interstitial H atom near the interface of Si3N4 with GaN(1-100), 0.0 Å into GaN off interface 2, relaxed to 1 N bond(s) at charge +1 and to 1 Si bond(s) at charge -1 by TASK (remark: one site in one model; a metastable level in HSE06; the defect moves or rebonds away from this site; the H stays a proton, with its electrons on the stack's own atoms; its depth differs with its charge; the same calculation in HSE06 missed its lab check) → defect transition level (0/-1) above EV of GaN 2.20 eV